DFT results

r2SCAN meta-GGA predicts that Br6 C2 Zn1 (space group P21/c, #14) (pressure: 2 GPa) has a theoretical direct gap Eg,dir of 2.738 eV.

PET-OMat-S (machine-learned potential) gives CdMoF6 (space group R-3) a volume per atom of 17 Å³ per atom.